{"compound": "4H-SiC", "space_group": "P63mc", "system": "B on C's site next to interstitial O, 4H polytype, charge -1, Cs symmetry", "method": "HSE06 at r2SCAN's lattice", "O–B bond length at the defect [Å]": 1.427}